First-principles data

Crystal, System, Method, Formation enthalpy [eV], measured
fcc copper, "neutral monovacancy, vs. pure elements, 27 atoms/cell", DFT (PBE), 0.95, "Cu (Fm-3m): vacancy formation energy = 1.3 eV (monovacancy formation enthalpy, quenching)"